MoAl, (100) film, about 8 Å thick, with Pt for the outermost Al / DFT-HSE06 / electron work function 4.11 eV
orthorhombic Pd2B (001) surface (Pnnm, no. 58), 4.7 Å film / DFT-HSE06 / electron work function 4.69 eV